crystal	space group	case	theory	remark	result
RuMn3O8	Pm	+1.6% uniaxial strain along [100], other dimensions held	DFT (PBEsol)	not the ground state; doubtful	electronic density of states near the Fermi level (within about 0.4 eV) 0.258 states/eV per atom; spin polarization near EF 33.69 %; highest spin moment of any atom 2.472 μB
Ti3MoS8	P-6m2	+2.4% uniaxial strain along [11-20]	r2SCAN meta-GGA	doubtful	electronic density of states near the Fermi level (within about 0.4 eV) 0.202 states/eV per atom
Ag3CuNi2Sn2	Pm	-	DFT-LDA	-	electronic density of states near the Fermi level (within about 0.4 eV) 0.424 states/eV per atom
Al6N5Sb	Cm	-	WC	-	electronic density of states near the Fermi level (within about 0.4 eV) 0.118 states/eV per atom
VW2MoSi8	P2/m	-1% biaxial strain in the (010) plane	DFT (PBE)	-	electronic density of states near the Fermi level (within about 0.4 eV) 0.253 states/eV per atom; energy difference ΔE with respect to the unstrained lattice 4.728 meV atom⁻¹; ⟨σ∥⟩ (tension positive) -5.659 GPa
ScTaC2	Imma	-	DFT (PBEsol)	-	electronic density of states near the Fermi level (within about 0.4 eV) 0.174 states/eV per atom; G_Hill 189.9 GPa; aggregate Young's modulus Y (VRH) 456.1 GPa; energy relative to the R-3m ordering 21.02 meV atom⁻¹
Sn7Si5	Cm	-	r2SCAN meta-GGA	-	electronic density of states near the Fermi level (within about 0.4 eV) 0.059 states/eV per atom
Nb5MoN6	P-6m2	-2% biaxial strain in the (0001) plane	DFT-LDA	-	electronic density of states near the Fermi level (within about 0.4 eV) 0.269 states/eV per atom; energy difference ΔE with respect to the unstrained lattice 20.66 meV atom⁻¹; ⟨σ∥⟩ (tension positive) -16.33 GPa
TiNbTa2Si8	C222	-3.6% biaxial strain in the (010) plane, other dimensions held	r2SCAN meta-GGA	-	electronic density of states near the Fermi level (within about 0.4 eV) 0.267 states/eV per atom
Sn4C9Si3	P3m1	at 4 GPa	rVV10	-	electronic density of states near the Fermi level (within about 0.4 eV) 0.164 states/eV per atom
Ba2Ni5Ge4	C2/m	-	DFT (PBEsol)	-	electronic density of states near the Fermi level (within about 0.4 eV) 0.591 states/eV per atom
Au2AlPbO4	P-6m2	+1% biaxial strain in the (0001) plane	DFT (PBE)	-	electronic density of states near the Fermi level (within about 0.4 eV) 0.243 states/eV per atom; energy difference ΔE with respect to the unstrained lattice 1.019 meV atom⁻¹; ⟨σ∥⟩ (tension positive) 1.344 GPa
Fe2CoNi3B6	Amm2	-	DFT (PBE)	-	electronic density of states near the Fermi level (within about 0.4 eV) 0.448 states/eV per atom; spin polarization near EF -8.25 %; highest spin moment of any atom 1.224 μB
Mo6PbS8	R-3	-1.5% biaxial strain in the (0001) plane	DFT-LDA	doubtful	electronic density of states near the Fermi level (within about 0.4 eV) 0.453 states/eV per atom
CrTi6C4Si	P-6m2	-	DFT (PBEsol)	-	electronic density of states near the Fermi level (within about 0.4 eV) 0.434 states/eV per atom; spin polarization near EF 3.52 %; highest spin moment of any atom 2.453 μB
ordered W0.75Mo0.25Ge0.5Si1.5	C2/m	-	SCAN	-	electronic density of states near the Fermi level (within about 0.4 eV) 0.119 states/eV per atom